Calculated properties

MnIr4 (space group I4/m), (110) surface, 8.5 Å film by HISS (remark: not the ground state) -> net magnetic moment 1.0 μB per atom
V-Cr-Al compound VCr4Al, thin (101)-oriented layer, ~8 Å thick, outermost Cr replaced by Mn by PBEsol (remark: doubtful) -> density of states within about 0.2 eV of the Fermi level 0.986 states/eV per atom, spin polarisation near the Fermi level 5.30 %, largest spin moment on one atom 2.777 μB
cesium vanadium molybdenum oxide CsVMo2O8 (space group P-3), W-on-Mo substitution (W_Mo), 1-in-6 replacement by PBEsol+DMFT -> largest lasting moment of a d shell in the paramagnet 1.871 μB, largest instantaneous moment of a d shell 2.124 μB
WTi3Mo2C6 (space group C2/m) by vdW-DF2 -> computed band gap 0.0 eV
Tl2VClF5 (space group I4mm) by PBEsol -> net magnetic moment 0.1 μB per atom
scandium cobalt germanide ScCoGe (space group P-62m), (10-10) surface plane, thickness t = 16.5 Å by r2SCAN -> surface energy 2.2 J/m²
PdCs2TeSe (space group Pmc2_1) by HSE06 -> mean distance from Se to its 2 nearest neighbours 2.529 Å
delafossite LaCuO2 (space group R-3m), Cd substituting for Cu, 12.5% Cd by r2SCAN -> lattice constant a 3.844 Å, lattice constant c 17.23 Å, mean distance from the doped site to its 2 nearest neighbours 2.131 Å, change in volume per atom 1.559 %
Eu-Zn compound EuZn11 (space group I4_1/amd), Li-on-Zn substitution (Li_Zn) (site 1 of 3), 1-in-22 replacement by r2SCAN -> density of states within about 0.4 eV of the Fermi level 0.626 states/eV per atom, spin polarisation near the Fermi level 68.72 %, net spin moment of the cell 14.02 μB, largest spin moment on one atom 6.878 μB
silver aluminum sulfide AgAlS2 (space group Pna2_1), (010) surface plane, thickness t = 11.8 Å by r2SCAN -> ionization potential 6.3 eV
La-Ni-Ga compound LaNiGa3 (space group I-4m2), (100) surface plane, thickness t = 8.4 Å by HSE06 -> computed band gap 0.0 eV
CrPtPd6 (space group P4/mmm), Ga substituting for Pt, 1 in 4 by PBEsol -> density of states within about 0.4 eV of the Fermi level 1.283 states/eV per atom, spin polarisation near the Fermi level 30.59 %, largest spin moment on one atom 2.835 μB
barium nickel oxide Ba3NiO4 (space group R-3c), Zn-on-Ni substitution (Zn_Ni), 1-in-4 replacement by r2SCAN+rVV10 (remark: doubtful: it includes the strain energy of another functional's geometry) -> substitution energy -1.1 eV
TiV3C2AsP (space group Cm) by PBEsol+DMFT -> largest lasting moment of a d shell in the paramagnet 0.120 μB, largest instantaneous moment of a d shell 1.781 μB, mass enhancement of the quasiparticles 1.177
Al2GaPSb2 (space group Imm2), (100) surface plane, thickness t = 4.2 Å by LDA (remark: doubtful: it includes the strain energy of another functional's geometry) -> surface energy 0.6 J/m²
Al3GaN3Sb, neutral missing Al atom (v_Al) (site 3 of 3) in a sheet, cell size N_atoms = 32 by r2SCAN -> density of states within about 0.4 eV of the Fermi level 0.265 states/eV per atom